Computed values

## monoclinic PtPd₃Si₄ (Pm, no. 6), under biaxial strain of +1.2% in the (010) plane
DFT-PBE results
mean density of states in a window of roughly ±0.2 eV centred on EF: 0.272 states/eV per atom
ΔE vs. the undeformed cell: 2.396 meV atom⁻¹
avg. in-plane stress (+ = tension): 1.900 GPa